Calculated properties

formula & symmetry & system & method & remark & result \\
\hline
NH$_{2}$/H-terminated Si(100)-(2×1) (one of each per dimer, all NH$_{2}$ on the same side of the dimer row) & - & band of the wag of NH2 bonded to Si (the lower in wavenumber of 2 such; one mode per cell) at the reacting site after the step N-H* + SiMe3(NMe2) → N-SiMe3* + HNMe2, 1.2 nm² cell & rev-vdW-DF2 & not checked against measurements; the product may have lower forms & infrared intensity (per cell, field normal to the surface) 5.9 km/mol \\
W2N & I41/amd & free-standing 0.21 nm thick (100) film, 1 atomic layer & DFT-r2SCAN & this method missed its lab check on elements' work functions; magnetic here, unlike the bulk, perhaps spuriously & work function 4.55 eV \\
slab model of the orthorhombic Pca21 ZrO$_{2}$ (001) surface (free-standing, 6 cation layers) & - & polar axis c, 1×2 cell, with 2 × (OH⁻ added on the positive face and H⁺ added on the negative face), doped with 1 Ba for Zr and 1 O vacancy per 53 Å² cell, dopants in the outermost cation layer at the polarization's positive face & LDA on r2SCAN+rVV10 geometries & not checked against measurements; includes a lasting rearrangement of the host; sensitive to the arrangement of H & change on doping in the vacuum-level step (polarization's positive face minus polarization's negative face) 0.25 eV \\
cubic diamond (C) & - & Cl at a substitutional site, net spin 2 μB at charge -1 and 1 μB at charge -2 & DFT-HSE06 & such energies were too low in their lab check & vertical photoionization energy (electron release from charge -2) 0.24 eV; vertical emission energy if radiative (hole capture at charge -2) 5.05 eV \\
amorphous InGaZnO_x (In/Ga/Zn molar ratio 2/1/2) & - & 14 non-hydroxyl O atoms (those within 4 Å of the defect) at two interstitial H from a split H2 (charge 0; as one H on metal and a hydroxyl; the metals nearest to either H are Zn at 1.6 Å, In at 2.7 Å, In at 2.8 Å, Zn at 2.8 Å and In at 3.1 Å) & DFT-r2SCAN & not checked against measurements; a learned potential made the glass & mean initial-state O 1s binding-energy shift (relative to the same atoms without the defect) -0.04 eV \\
Cu2O & Pn-3m & vacancy of O next to interstitial H, charge -1, C2v symmetry, local vibrational mode: the highest of 2 & PBEsol at r2SCAN's lattice & - & harmonic wavenumber (72-site cell, one k-point) 1228 cm-1 \\
adsorbate-free Ag(111) surface & - & ordered monolayer of the phosphonic acid C11H25O3P (R-PO(OH)2 → RPO3H* + ½ H2, R = undecyl), 4.63 molecules per nm², 1 per cell & BEEF-vdW on rev-vdW-DF2 geometries & this kind of calculation missed its lab check; such changes were mostly too negative & change in work function on coating -0.50 eV \\
bare Mo(110) slab & - & surface Mo atom (bonded to 10 Mo, and to N and Si of the adsorbate; 0.1 Å above the adsorbate-free surface's top heavy atom) beside reacted SiH3(NEt2) (split into C4H11NSi (on Mo) and 2 × H (on Mo)), coverage 0.89 per nm² & RPBE ΔSCF on r2SCAN+rVV10 geometries & its lab check passed, but had no case like this; other products may be lower & core-level Mo 3d5/2 binding energy (from the Fermi level, calibrated to one measured line) 227.86 eV; core-level Mo 3d5/2 binding-energy shift (relative to the substrate's own line) -0.03 eV \\
rutile GeO$_{2}$ (P42/mnm) with Cl at 3.12% of the O positions and a dopant density of 2.2 × 10²¹ /cm³ & - & periodic array of neutral dopants, at the undoped r2SCAN lattice, no spin-orbit coupling & DFT-r2SCAN & the same calculation in HSE06 missed its lab check & Fermi level above the valence band edge 3.910 eV; rise of the absorption edge 1.759 eV; optical effective mass of the electrons 0.607 m_e; unscreened plasma energy 2.25 eV \\
Si on Hf's site near the interface of amorphous HfO2 on amorphous SiO2 & - & 0.3 Å into the amorphous HfO2 from interface 2, at a site bonded to 7 O, Fermi level at the VBM of amorphous HfO2, against Si and hcp Hf & HISS & one site in one model; not converged with the cell's size; a hybrid's energy for a metal is a doubtful reference; not checked against measurements & formation energy (charge +2) 0.15 eV; formation energy (charge +1) 2.20 eV; formation energy (charge 0) 3.12 eV; formation energy (charge -1) 9.18 eV \\
Al(hfac)Cl adsorbed on Al/Cu-terminated η2-CuAl(001) (axes b < c < a) & - & hfac: hexafluoroacetylacetonate & rev-vdW-DF2 & - & net Bader charge on the adsorbate -1.30 e; work function change on adsorption (one adsorbate per 1.48 nm²) 0.72 eV; highest harmonic wavenumber of the adsorbate 3099 cm-1 \\
amorphous In-Ga mixed oxide with a molar In-to-Ga ratio of 1:2 & - & O atom (neighbours Ga at 1.85 Å (which has 4 O), Ga at 1.86 Å (4 O), In at 2.11 Å (5 O)), defect-free, quenched sample 8, 1 eV broadening, energy scale calibrated to ZnO's measured peak & r2SCAN with a full core hole & not checked against measurements; a learned potential made the glass & peak cross-section of the O K-edge absorption (1st of 4 peaks) 1.36 Mb; peak cross-section of the O K-edge absorption (2nd of 4 peaks) 1.18 Mb; peak cross-section of the O K-edge absorption (3rd of 4 peaks) 0.44 Mb; peak cross-section of the O K-edge absorption (4th of 4 peaks) 0.40 Mb \\